First-principles data

Calculations on the (110) surface of zircon (ZrSiO4) (slab thickness = 9.4 Å) with PBE0@PBE yield an ionization potential of 9.5 eV. Calculations on hcp cobalt (No. 194) with PBEsol yield a lattice constant a of 2.458 Å and a lattice constant c of 3.968 Å. In experiments on Co (P63/mmc), a = 2.507 Å (hcp, bulk). Calculations on a Va_As (q = 0) center (site 3 of 3) in trigonal ordered AlP0.5As0.5 (No. 156) (calculated in a cell of 48 atoms) with PBEsol yield a mean outward shift of the defect site's first shell of neighbours of -0.244 Å and a largest shift of a host atom of 0.369 Å. Calculations on P substituting for C in HfZrCN (R3m) (1 in 7) with PET-OMAD-S (machine-learned potential) yield a substitution energy of 1.1 eV.